Simulation summary

ωB97M-V//ωB97X-D3(BJ) predicts that the gas-phase dissociation LaH(OMe)2 → La(OMe)2 + H (remark: not checked against measurements) has a bond dissociation energy at 0 K of 2.89 eV.
HSE06 predicts that the V_Mo–Vac_Te defect complex in free-standing monolayer 2H-MoTe2 (remark: may be a broken-symmetry spin state; such sites, shapes and spins missed their lab check) has a net spin moment (charge 0) of 3 μB and a net spin moment (charge -1) of 2 μB.